Computed values

Cl replacing O next to Cl replacing O in α-aluminum oxide (charge +1, spin 1/2, about C1 symmetry, nucleus: Al with 6 O at 1.93 to 2.01 Å, 2.63 Å from the atom with the most spin) was studied in DD-PBE0 on HSE06 geometries (remark: this charge is never the stable one), where its aluminum-27 nuclear quadrupole coupling eQV_zz/h equals -4.06 MHz and its atomic spin population (Voronoi partitioning) equals 0.155 electrons. Zr replacing Al next to a N monovacancy in aluminum nitride (AlN) (charge 0, spin 1, about Cs symmetry, nucleus: Al with 3 N at 1.89 to 1.92 Å, 2.84 Å from the atom with the most spin) was studied in DD-PBE0 on HSE06 geometries, where its aluminum-27 nuclear quadrupole coupling eQV_zz/h equals 7.00 MHz and its atomic spin population (Voronoi partitioning) equals 0.201 electrons.